Calculations on orthorhombic barium orthosilicate in #62 with optB88-vdW (remark: doubtful: it includes the strain energy of another functional's geometry) yield a formation energy per atom of -3.3 eV atom⁻¹. When it is measured, the formation enthalpy is -549.03 kcal/mol (298 K).

With PET-OMat-S (machine-learned potential), we obtain for ZnCs4As2 in #166 a formation energy per atom of -0.5 eV atom⁻¹.